Computed values

## CoCuAl (F-43m), (111)-plane biaxial strain: +1.5%
MACE-MPA-0 (machine-learned potential) results
energy difference ΔE with respect to the unstrained lattice: 1.281 meV per atom
average in-plane stress (σxx + σyy)/2 (tensile > 0): 1.038 GPa

## SiGe (Pmm2), +3% biaxial strain in the (001) plane
r2SCAN results
remark: doubtful
energy difference ΔE with respect to the unstrained lattice: 18.60 meV per atom

## WO3 (P4/nmm), -3% biaxial strain in the (001) plane, other dimensions held
r2SCAN results
energy difference ΔE with respect to the unstrained lattice: 46.77 meV per atom
average in-plane stress (σxx + σyy)/2 (tensile > 0): -18.01 GPa

## Ti2ZrNbGe2Si6 (C222), (010)-plane biaxial strain: +0.8%
PW91 results
remark: doubtful: it includes the strain energy of another functional's geometry
energy difference ΔE with respect to the unstrained lattice: -4.579 meV per atom

## ordered Zr0.5Ti0.5Ge (Pmma), shear strain of +3% between the [010] and [001] directions
PET-OMat-S (machine-learned potential) results
energy difference ΔE with respect to the unstrained lattice: 0.763 meV per atom
shear stress component: 0.453 GPa

## Ba2SrTi3O9 (Pmm2), -1% uniaxial strain parallel to [010]
r2SCAN results
energy difference ΔE with respect to the unstrained lattice: 0.944 meV per atom
applied uniaxial stress (σ > 0 for tension): -2.402 GPa

## MgGeO3 (magnesium metagermanate) (R32), +2.4% equibiaxial strain in (0001), other strain components zero
rigid-ion Morse (force field) results
energy difference ΔE with respect to the unstrained lattice: 15.20 meV per atom
average in-plane stress (σxx + σyy)/2 (tensile > 0): 9.719 GPa

## CuBiOTe (P4/nmm), uniaxially strained by +3% along [001], zero transverse strain
PET-OMAD-S (machine-learned potential) results
energy difference ΔE with respect to the unstrained lattice: 4.778 meV per atom
applied uniaxial stress (σ > 0 for tension): 2.668 GPa

## wurtzite cadmium(II) telluride (P63mc), (0001)-plane biaxial strain: -2%
Stillinger-Weber (force field) results
energy difference ΔE with respect to the unstrained lattice: 5.102 meV per atom
average in-plane stress (σxx + σyy)/2 (tensile > 0): -1.215 GPa

## BiSbS3, 2D form, in-plane εxx = εyy = +2.4%
PET-OMat-S (machine-learned potential) results
energy difference ΔE with respect to the unstrained lattice: 8.089 meV per atom
mean in-plane stress (σxx + σyy)/2 (negative in compression): 1.864 N/m

## zinc-blende gallium(III) antimonide, (001)-plane biaxial strain: +1%
PBEsol results
energy difference ΔE with respect to the unstrained lattice: 1.157 meV per atom
average in-plane stress (σxx + σyy)/2 (tensile > 0): 0.748 GPa

## ordered Hf0.5Zr0.5O2 (I41/a), (001)-plane biaxial strain: +4.5%
SevenNet-l3i5 (machine-learned potential) results
energy difference ΔE with respect to the unstrained lattice: 68.18 meV per atom
average in-plane stress (σxx + σyy)/2 (tensile > 0): 15.26 GPa

## K6TaNbO16 (C2), -3% equibiaxial strain in (001), other strain components zero
MACE-MPA-0+D3(BJ) (machine-learned potential) results
energy difference ΔE with respect to the unstrained lattice: 9.070 meV per atom
average in-plane stress (σxx + σyy)/2 (tensile > 0): -3.368 GPa

## Na3As-type trirubidium arsenide (P63/mmc), +2% equibiaxial strain in (0001), other strain components zero
PBE+D4 results
energy difference ΔE with respect to the unstrained lattice: 3.180 meV per atom
average in-plane stress (σxx + σyy)/2 (tensile > 0): 0.502 GPa

## TaNb3As2Bi2 (Pmm2), +4.5% uniaxial strain along [001]
PBEsol results
energy difference ΔE with respect to the unstrained lattice: 14.10 meV per atom
applied uniaxial stress (σ > 0 for tension): 4.949 GPa

## Mg2Cd2SSeTe2 (Pmm2), (001)-plane biaxial strain: -1%
PBE results
energy difference ΔE with respect to the unstrained lattice: 0.893 meV per atom
average in-plane stress (σxx + σyy)/2 (tensile > 0): -0.431 GPa

## SnPbO2 (Cmc21), (001)-plane biaxial strain: +4.5%
vdW-DF-C09 results
energy difference ΔE with respect to the unstrained lattice: 22.34 meV per atom
average in-plane stress (σxx + σyy)/2 (tensile > 0): 4.120 GPa

## Al5PAs4 (R3m), +3% biaxial strain in the (0001) plane
GFN1-xTB (tight binding) results
energy difference ΔE with respect to the unstrained lattice: 15.25 meV per atom
average in-plane stress (σxx + σyy)/2 (tensile > 0): 3.584 GPa

## CoNiSi4 (P4/mmm), (001)-plane biaxial strain: -2%
PET-MAD-S 1.6 (machine-learned potential) results
energy difference ΔE with respect to the unstrained lattice: 7.918 meV per atom
average in-plane stress (σxx + σyy)/2 (tensile > 0): -5.181 GPa

## ZrNbN2 (P4/mmm), -2% uniaxial strain along [110]
PET-OMat-S (machine-learned potential) results
energy difference ΔE with respect to the unstrained lattice: 7.438 meV per atom
applied uniaxial stress (σ > 0 for tension): -10.68 GPa

## BaCaSn2O6 (P4/mmm), -2.4% equibiaxial strain in (001), other strain components zero
MACE-MPA-0 (machine-learned potential) results
energy difference ΔE with respect to the unstrained lattice: 19.24 meV per atom
average in-plane stress (σxx + σyy)/2 (tensile > 0): -9.798 GPa

## Hf3Nb2O10 (I4/mmm), -1.2% biaxial strain in the (001) plane
PET-MAD-S 1.6 (machine-learned potential) results
energy difference ΔE with respect to the unstrained lattice: 6.223 meV per atom
average in-plane stress (σxx + σyy)/2 (tensile > 0): -8.012 GPa

## NaZnAs (P4/nmm), (001)-plane biaxial strain: +1.5%
PBEsol results
energy difference ΔE with respect to the unstrained lattice: 2.325 meV per atom
average in-plane stress (σxx + σyy)/2 (tensile > 0): 1.402 GPa

## Ge2BiSbS5 (R3m), +1.6% uniaxial strain parallel to [0001]
rev-vdW-DF2 results
energy difference ΔE with respect to the unstrained lattice: 0.532 meV per atom
applied uniaxial stress (σ > 0 for tension): 0.519 GPa